We ran r2SCAN+U on Li$_{2}$MgFeO$_{4}$ (space group P2/c, #13) and found that its B$_{0}$ is 122 GPa.
When BeSiBN3 (space group C222) is calculated with r2SCAN, the B$_{0}$ is 286 GPa.
When Cu$_{3}$Ir$_{4}$O$_{12}$ (space group Im-3, #204) is calculated with r2SCAN+U, the B$_{0}$ is 239 GPa.
When LiPbMnTa$_{2}$S$_{5}$ (space group P3m1, #156) is calculated with r2SCAN, the B$_{0}$ is 78 GPa.
When SnTeS$_{4}$ (space group P2/c, #13) is calculated with r2SCAN, the B$_{0}$ is 22 GPa.
When CoFe$_{3}$In$_{4}$O$_{12}$ (space group P2$_{1}$/m, #11) is calculated with r2SCAN+U, the B$_{0}$ is 187 GPa.
We ran r2SCAN on Ni3Pt2O7 (space group P-1) and found that its B$_{0}$ is 140 GPa.
We ran r2SCAN on Pd$_{2}$Al$_{3}$O$_{7}$ (space group P3, #143) and found that its B$_{0}$ is 212 GPa.